Computed values

Compound, Space group, Functional, Result
Br2 Cu4 Si4 Y5, P3̄m1, PBE, formation energy -0.93 eV/atom
LiGdPdGe, F-43m, PBE, density 8.00 g/cm³; energy above competing phases 58 meV/atom; cohesive energy 3.88 eV/atom